Calculated properties

GaInAs₂ (space group Pmc2₁), (110) facet, 10.7 Å film
functional: sX-LDA
calculated Eg (direct): 1.140 eV
experimental value: bulk Ga0.5In0.5As (alloy, F-43m): band gap = 0.75 eV

RbGaPH (space group P3m1), (112̄0) facet, 5.9 Å film
functional: DFT-PBEsol
ionization potential: 3.60 eV

tetragonal CeC₂
functional: r2SCAN+D4
⟨vF⟩: 1.925 10⁵ m/s

HgZn₂S₃ (space group Fdd2), (010) facet, 17.6 Å film
functional: PBEsol+D3(BJ)
ionization potential: 5.88 eV

Hf₂VS₄Se₂ (space group C2/m), 2D slab, 2 layers
functional: DFT (LDA)
workfunction: 5.99 eV

In3Ga2AlP6 (space group Pm), neutral Ga vacancy (site 2 of 2), 24-atom cell
functional: hybrid DFT (HSE06)
calculated largest energy gap near the Fermi level: 1.312 eV
calculated gap between the highest occupied and lowest unoccupied levels: 0.000 eV
maximum local spin moment: 0.230 Bohr magnetons

ScSbO₄ (space group P2₁/c)
functional: M06-HF
calculated energy gap: 11.71 eV

Ir₃Pt (space group I4/mmm), (100) facet, 7.7 Å film
functional: r2SCAN+SOC
workfunction: 5.65 eV